[rigid-ion Morse (force field)] ordered Si₀.₅Ge₀.₅O₂ (Cmmm, #65), -0.75% (001) biaxial strain: volume = 9 Å³/atom